Q: What does r2SCAN+U give for CdNiPd<sub>2</sub>O<sub>6</sub> (Cmmm, #65)?
A: The bulk modulus B is 206 GPa.

Q: What does r2SCAN meta-GGA give for CaPt3S4 (Pm-3n)?
A: The bulk modulus B is 130 GPa.

Q: What does r2SCAN meta-GGA give for Si<sub>3</sub>P<sub>3</sub>H (Pnma, #62)?
A: The bulk modulus B is 13 GPa.

Q: What does r2SCAN+U give for Bi<sub>4</sub>TaV<sub>3</sub>O<sub>16</sub> (C2, #5)?
A: The bulk modulus B is 114 GPa.

Task: estimate the DFT-LDA result for CaCoB<sub>4</sub> (Cmmm, #65).
Answer: bulk modulus B 206 GPa

Q: What does r2SCAN meta-GGA give for Ba<sub>6</sub>V<sub>4</sub>SeS<sub>15</sub> (Cc, #9)?
A: The bulk modulus B is 23 GPa.

Q: What does r2SCAN+rVV10 give for SnSiTe2 (Cm)?
A: The bulk modulus B is 36 GPa.

Q: What does r2SCAN meta-GGA give for MgHgS2 (P-4m2)?
A: The bulk modulus B is 59 GPa.